First-principles data

- Sb-substituted R3m InGaZnO4 (Ga-site fraction 4%, dopant density 4.9×10²⁰ cm⁻³), host crystal with unmixed Ga and Zn layers at its undoped r2SCAN lattice constants, regularly spaced neutral dopants, without spin-orbit effects: LAK on r2SCAN geometries (remark: not checked against measurements) calculated mean energy of the Sb s level in the gap (above the valence band edge) 1.74 eV, calculated bottom of the Sb s level in the gap (above the valence band edge) 1.66 eV, calculated top of the Sb s level in the gap (above the valence band edge) 1.79 eV, filling of the Sb s level in the gap 100 %, share on Sb of the Sb s level in the gap 30 %
- InGaZnO4 (R3m) with Sb on 11.1% of the Zn sites (1.4×10²¹ cm⁻³), crystal with Ga and Zn in separate layers, periodic array of neutral dopants, at the undoped r2SCAN lattice, no spin-orbit coupling: LAK on r2SCAN geometries (remark: not checked against measurements) calculated mean energy of the Sb s level in the gap (above the valence band edge) 1.43 eV, calculated bottom of the Sb s level in the gap (above the valence band edge) 1.06 eV, calculated top of the Sb s level in the gap (above the valence band edge) 1.51 eV, filling of the Sb s level in the gap 100 %, share on Sb of the Sb s level in the gap 30 %